gaseous SbCl2(SH)⁻, doublet, anion of: dichloro(sulfanyl)antimony | ωB97X-D3(BJ) | length of the shortest bond between central Sb and ligand Cl 2.567 Å | maximum centre-to-ligand Sb–Cl distance 2.623 Å | Sb–S distance 2.410 Å | θ(Cl–Sb–Cl) 172 deg | minimum Cl-Sb-S angle 85 deg | maximum Cl-Sb-S angle 88 deg